Within PBE0-D3(BJ), gaseous InCl2(dmp) (dmp: 3-dimethylaminopropyl) is found to have a R(In-Cl), central atom-ligand of 2.360 Å, a R(In-C), central atom-ligand of 2.157 Å, a R(In-N), central atom-ligand of 2.352 Å, an IAO partial charge of the central In atom of 0.91 e and a QTAIM atomic charge q(In) at the central atom of 1.48 e.
An ordered monolayer of the carboxylic acid C13H10O2 (R-COOH → RCOO* + H*, R = biphenyl-4-yl, H* on a surface anion) on clean (0001) facet of α-phase Al<sub>2</sub>O<sub>3</sub> (packing density 3.41 molecules/nm², 2 per supercell) was studied in optB88-vdW on rev-vdW-DF2 geometries (remark: not checked against measurements), where its energy of reaction per attached molecule starting from the unfunctionalised substrate and the gas (negative if downhill) equals -3.33 eV.
Substitutional V on the Si site at the Si-core 90° Shockley partial in the basal plane of SiC in P6<sub>3</sub>mc (4H polytype, Burgers vector 1/3⟨1-100⟩, line along ⟨11-20⟩, glide plane (0001), core structure: glide set, with the double-period reconstruction, one defect per 12.3 Å of line) was studied in r2SCAN (remark: this method missed its lab check in Si), where its defect–dislocation interaction energy, attraction counted as positive, Fermi energy 0.48 eV above the valence band edge equals 0.55 eV and its defect–dislocation interaction energy, attraction counted as positive, Fermi energy 2.4 eV above the valence band edge equals 1.07 eV.
Within HSE06//r2SCAN+rVV10, HCl-adsorbed bixbyite Y<sub>2</sub>O<sub>3</sub>(111) (0.5 HCl/nm², initially bare) (periodic surface cell, 1.94 nm² in area) is found to have a valence-band maximum (VBM) of the upper half-slab on the absolute vacuum scale of -6.54 eV and a lowest empty level of the top half of the slab, measured from vacuum of -1.79 eV.
A C atom (bonded to 3 H and Si; one of 6 alike) of intact adsorbed SiMe3(NHSiMe3) on bare monoclinic HfO2(-111) (coverage 0.76 per nm²) was studied in PBEsol ΔSCF on r2SCAN+rVV10 geometries (remark: its lab check passed, but had no case like this; at best metastable, as a reacted form is lower), where its C 1s binding energy (referenced to the vacuum level of the adsorbate-free surface, calibrated to one measured line) equals 289.88 eV.
HBr on a (2×1)-O overlayer at threefold hollows on Mo(110), θ_O = 1/2 ML (coverage 0.89 per nm², reacted: split into Br (on Mo) and H (on Mo), 1 Br-H bond opened) was studied in vdW-DF2, where its d<sub>min</sub>(Br_ads-Mo_surf) equals 2.75 Å.
An ordered monolayer of the carboxylic acid C5H10O2 (R-COOH → RCOO* + ½ H2, R = butyl) on bare TiN(100) (3.74 molecules per nm², 1 per cell) was studied in BEEF-vdW on rev-vdW-DF2 geometries (remark: this kind of calculation missed its lab check; such changes were mostly too negative), where its work-function modification Δϕ due to the coating equals 0.28 eV.
The reaction P-O + HCl → P-Cl + H-O of one molecule with one P-O bond in P-doped amorphous SiO2 (PSG) with eight Si atoms for every P atom (simulation cell Si<sub>32</sub>P<sub>4</sub>O<sub>74</sub>) (local geometry of one site picked for a low-energy final state: 1.58 Å bond from the attacked P (4 O ligands) to the leaving O (bound to 1 P and 1 Si, 143° apart)) was studied in r2SCAN+rVV10 (remark: this method missed its lab check on reaction energies; the glass is a bond-switching model), where its ΔG<sub>rxn</sub> (25 °C, each gas at 1 bar) equals 0.34 eV, its ΔG<sub>rxn</sub> (400 °C, each gas at 1 bar) equals 0.91 eV and its ΔG<sub>rxn</sub> (900 °C, each gas at 1 bar) equals 1.64 eV.
Within HSE06 on r2SCAN+rVV10 geometries, HfO<sub>2</sub> in the tetragonal P42/nmc structure with Al replacing 3.12% of the cations and F replacing 1.56% of the anions (stress-free, Hf<sub>31</sub>AlO<sub>63</sub>F SQS supercell, one configuration) (remark: not checked against measurements; the tetragonal cell is distorted, and is tetragonal only on average) is found to have an energy of the highest filled state with respect to the polar Pca2_1 phase's, with the anions as the alignment reference of -0.06 eV and a conduction-band offset relative to the polar Pca21 phase (anion-aligned) of 0.05 eV.
Within PBE0-D3(BJ)/SMD//B3LYP-D4 with 12 explicit outer waters, the aqueous-phase ligand exchange [Fe(H<sub>2</sub>O)<sub>6</sub>]²⁺ + CH<sub>2</sub>N<sub>5</sub>⁻ → [Fe(CH<sub>2</sub>N<sub>5</sub>)(H<sub>2</sub>O)<sub>5</sub>]⁺ + H<sub>2</sub>O (ligand, in any protonation state: 5-aminotetrazolate) (remark: the same calculation in ωB97M-V/SMD missed its lab check; the method's mean absolute error on like measurements is 2.2 log units) is found to have a binding constant expressed as log10 K at 25 °C of 4.1.
non-polar orthorhombic Hf<sub>0.75</sub>Zr<sub>0.25</sub>O<sub>2</sub> (space group Pbcn) (stress-free, Hf<sub>24</sub>Zr<sub>8</sub>O<sub>64</sub> SQS supercell, one configuration) was studied in HSE06 on r2SCAN+rVV10 geometries (remark: not checked against measurements), where its energy of the highest filled state with respect to the polar Pca2_1 phase's, with the anions as the alignment reference equals -0.42 eV and its conduction-band offset relative to the polar Pca21 phase (anion-aligned) equals 0.12 eV.
a vacancy on an N site in a stack of amorphous HfO<sub>2</sub> with TaN(001) electrodes on both sides (4.5 angstrom beneath interface no. 1 within the electrode, bonding partners 6 Ta, 8.0×10¹³ per square centimetre) was studied in HSE06 (remark: one site in one model; only its sign was checked against measurements), where its change in n-type Schottky barrier height, ΔSBH_n (positive with rising EWF) equals -0.01 eV.